Calculated properties

compound, symmetry, case, functional, result, measured
ordered K0.5Na1.5ThP2, P-3m1, -, r2SCAN+rVV10, E_form -0.9 eV atom⁻¹, -
Ga2HgS3Se, P2, -, G₀W₀@r2SCAN, computed Eg^G₀W₀ 2.58 eV, -
ZnNiF6, P21/c, -, hybrid DFT (HSE06), computed Eg (direct) 3.66 eV, -
AlBa2NbO6, Fm-3m, -, DFT (r2SCAN), magnetic moment 0.0 Bohr magnetons per atom, -
bcc V, -, (100) slab, DFT (r2SCAN), work function Φ 3.7 eV, V (Im-3m): work function = 4.11 eV (mean of literature values)
Pd6Sr2Tl, C2/m, -, DFT (r2SCAN), rigidity modulus 28 GPa; E-modulus 77 GPa, -
"potassium-doped CuGaO2 with a dopant concentration of 10^15 cm⁻³, grown at 900 °C with anion and copper shares of 0.9 and 1 respectively", -, -, VASP (PBEsol with hybrid band edges), log10 of the compensating charge density in e/cm³ 19.39, -
GeIr3Sc2, P63/mmc, -, DFT (r2SCAN), magnetic moment 0.0 Bohr magnetons per atom, -